DFT results

HSE run on In2ZnLa3 (1 0 1) (space group P4/mmm), 10.8 Å film finished: workfunction = 3.10 eV
r²SCAN run on Al5Ga3N8 (space group Pm), Mg atom occupying an Al lattice site (Mg_Al) (site 3 of 4), 1 in 10 (remark: doubtful: the moment doesn't fit the electron count, so bands are partly filled on this k-mesh) finished: net μ_spin per cell = 0.799 Bohr magnetons, maximum site-projected spin moment = 0.164 Bohr magnetons